At the DFT-PBEsol level, Zr2In (C2/m) shows a bulk modulus of 99 GPa.

At the DFT-HSE06 level, a neutral native Hf interstitial (Hf_{i}) in Hf6FeGe2 (P31m) (supercell size: 27 atoms) shows a density of states within about 0.4 eV of the Fermi level of 0.575 states/eV per atom.